Computed values

Compound; Space group; Case; measured; Method; Remark; Electron affinity (EA) [eV]
rhombohedral moly disulfide; -; atomically thin sheet, N = 3 layers; MoS2 (P63/mmc): electron affinity 4 eV; HSE06@PBE; doubtful; 3.81
thallium indium sulfide-III(11-20) slab; P63/mmc; 7.7 Å thick film; -; GGA-PBEsol; -; 3.99
BiSbSeTe2; R3m; atomically thin sheet, N = 2 layers; -; HSE06@PBE; doubtful; 4.23
Ba2TiO4 (dibarium titanate); I4/mmm; (001) facet, 6.7 Å thick film; -; GGA-PBEsol; -; 1.51
HfSSe; P2/m; atomically thin sheet, N = 2 layers; -; PBE+D3(BJ); -; 5.21
CaMoO4 (calcium molybdenum oxide); I41/a; (001) facet, 11.1 Å thick film; -; GGA-PBE; -; 3.86
CdCl2 (cadmium dichloride); R-3m; atomically thin sheet, N = 5 layers; -; HSE06@PBE; -; 4.06
Cd2MgS3(11-20) slab; P3m1; 8.2 Å thick film; -; optB86b-vdW; -; 4.18